DFT results

Within PET-MAD-S 1.6 (machine-learned potential), W3TaB4 (Amm2) ((100) in-plane biaxial strain of +2%) is found to have an E(ε) − E(0) of 12.57 meV per atom and a mean in-plane stress (negative in compression) of 9.424 GPa.

Within r2SCAN+D3(BJ), ZrTiSe2H2Br2 (R3m) ((0001) in-plane biaxial strain of -0.75%) is found to have an E(ε) − E(0) of 1.351 meV per atom and a mean in-plane stress (negative in compression) of -1.558 GPa.

Tl2NbO3F (I4mm) (-1.5% uniaxial strain parallel to [100]) was studied in GGA-PBEsol, where its E(ε) − E(0) equals 1.841 meV per atom and its tension-positive uniaxial stress equals -2.188 GPa.

Within r2SCAN+SOC, LiLu2NbO6 (P21/c) (+1.6% biaxial strain in the (010) plane) is found to have an E(ε) − E(0) of 3.069 meV per atom and a mean in-plane stress (negative in compression) of 2.605 GPa.

Within SevenNet-l3i5 (machine-learned potential), IrCu4Ag (P3m1) (+3% uniaxial strain parallel to [11-20]) is found to have an E(ε) − E(0) of 4.563 meV per atom and a tension-positive uniaxial stress of 3.357 GPa.

Ga3Al2N4Sb (Cm) (under biaxial strain of +3% in the (001) plane, other dimensions fixed) was studied in GGA-PBEsol (remark: doubtful), where its E(ε) − E(0) equals 21.04 meV per atom.

Within CHGNet 0.3.0 (machine-learned potential), Hf3Fe (Cmcm) ((001) in-plane biaxial strain of +2%) (remark: doubtful: it relaxed to a cell whose proportions differ from the given one's by over 8%) is found to have an E(ε) − E(0) of 3.215 meV per atom and a mean in-plane stress (negative in compression) of 1.544 GPa.

Within rigid-ion Morse (force field), SrZrO3 (Cmcm) (+3.6% shear strain between [100] and [001]) is found to have an E(ε) − E(0) of 4.313 meV per atom and a shear stress of 2.730 GPa.

Within PET-MAD-S 1.6 (machine-learned potential), Pd2Pt6Si (Immm) (uniaxial ε_[010] = -1.5%, ε⊥ = 0) is found to have an E(ε) − E(0) of 3.265 meV per atom and a tension-positive uniaxial stress of -4.829 GPa.

orthorhombic Cr2B (+4.5% uniaxial strain parallel to [100]) was studied in GGA-PBEsol, where its E(ε) − E(0) equals 27.14 meV per atom and its tension-positive uniaxial stress equals 20.65 GPa.

Within HSEsol, Fe3Sn (P6_3/mmc) ((10-10) in-plane biaxial strain of +1%) (remark: doubtful) is found to have an E(ε) − E(0) of 2.044 meV per atom and a mean in-plane stress (negative in compression) of 2.187 GPa.

Sc3S2 (R-3m) (-1.5% biaxial strain in the (10-10) plane) was studied in PET-OMAD-S (machine-learned potential), where its E(ε) − E(0) equals 3.931 meV per atom and its mean in-plane stress (negative in compression) equals -2.274 GPa.